{"formula": "L12 trinickel silicide", "case": "(001)-plane biaxial strain: +2%", "xc": "DFT-PBEsol", "Fermi velocity averaged over the Fermi surface [10⁵ m/s]": 1.733, "elastic strain energy [meV per atom]": 7.932, "mean biaxial stress (tension positive) [GPa]": 6.093}
{"formula": "In₃Lu", "sg": "Pm-3m, #221", "xc": "SCAN", "remark": "doubtful", "Fermi velocity averaged over the Fermi surface [10⁵ m/s]": 7.387}
{"formula": "FeCoPtNi", "sg": "Pmmm", "case": "-0.8% uniaxial strain along [001]", "xc": "DFT-PBEsol", "remark": "doubtful", "Fermi velocity averaged over the Fermi surface [10⁵ m/s]": 3.407, "uniaxial stress σ (positive in tension) [GPa]": -1.770}
{"formula": "InBiAsSb", "sg": "R3m, #160", "case": "fixed BiAlAsSb cell", "xc": "DFT-PBEsol", "remark": "doubtful", "Fermi velocity averaged over the Fermi surface [10⁵ m/s]": 10.34}
{"formula": "L12 Pt3Mn", "sg": "Pm-3m", "xc": "DFT (LDA)", "remark": "doubtful", "Fermi velocity averaged over the Fermi surface [10⁵ m/s]": 3.706}
{"formula": "B2 TiCo", "sg": "Pm-3m, #221", "xc": "DFT-PBE", "Fermi velocity averaged over the Fermi surface [10⁵ m/s]": 3.367, "largest atomic spin magnetic moment [μ_B]": 0.908}
{"formula": "ZrTiSi2", "sg": "Pmm2", "case": "at 10 GPa", "xc": "DFT (r2SCAN)", "remark": "doubtful", "Fermi velocity averaged over the Fermi surface [10⁵ m/s]": 5.269}
{"formula": "nickel(II) selenide (NiSe)", "sg": "P4₂/mmc, #131", "case": "+1.5% axial strain in the [001] direction", "xc": "DFT (r2SCAN)", "Fermi velocity averaged over the Fermi surface [10⁵ m/s]": 1.527, "elastic strain energy [meV per atom]": 1.395, "uniaxial stress σ (positive in tension) [GPa]": 1.453}
{"formula": "4H-gold", "xc": "WC+SOC", "remark": "doubtful", "Fermi velocity averaged over the Fermi surface [10⁵ m/s]": 12.26}
{"formula": "L10 AuAg", "sg": "P4/mmm", "xc": "DFT-PBE", "remark": "doubtful", "Fermi velocity averaged over the Fermi surface [10⁵ m/s]": 11.77}
{"formula": "zirconium mononitride (ZrN)", "sg": "P6₃/mmc, #194", "case": "-1% axial strain in the [1-100] direction", "xc": "DFT-PBEsol", "remark": "doubtful", "Fermi velocity averaged over the Fermi surface [10⁵ m/s]": 4.648}
{"formula": "AuGa", "sg": "Cmmm", "xc": "DFT (r2SCAN)", "remark": "doubtful", "Fermi velocity averaged over the Fermi surface [10⁵ m/s]": 12.11}
{"formula": "LiRh", "sg": "P-6m2", "case": "on the lattice of LiPt", "xc": "DFT (r2SCAN)", "remark": "doubtful", "Fermi velocity averaged over the Fermi surface [10⁵ m/s]": 3.352}
{"formula": "AuAl", "sg": "R-3m, #166", "xc": "MS2", "remark": "doubtful", "Fermi velocity averaged over the Fermi surface [10⁵ m/s]": 11.23}
{"formula": "InAu₃", "sg": "P-3m1, #164", "xc": "DFT (LDA)", "remark": "doubtful", "Fermi velocity averaged over the Fermi surface [10⁵ m/s]": 8.480}
{"formula": "InCuSnBi", "sg": "P3m1", "xc": "DFT (r2SCAN)", "remark": "doubtful", "Fermi velocity averaged over the Fermi surface [10⁵ m/s]": 8.611}